Computed values

Q: What does N12 give for ZnV4GaC2 in P-6m2 (on the lattice of MgV4GaC2)?
A: The mean density of states in a window of roughly ±0.2 eV centred on E_F is 0.542 states/eV per atom.

Q: What does optPBE-vdW give for Co1 Fe2 in P-3m1?
A: The net spin moment is 2.3 μ_B/atom.

Q: What does HSE12s give for cubic perovskite BaMoO3 in Pm-3m (+0.5% uniaxial strain along [001])?
A: The computed E_g is 0.0 eV.

Task: estimate the GGA-PBEsol result for ordered AlP0.6As0.4 in Imm2.
Answer: static refractive index n(0) averaged over directions 2.969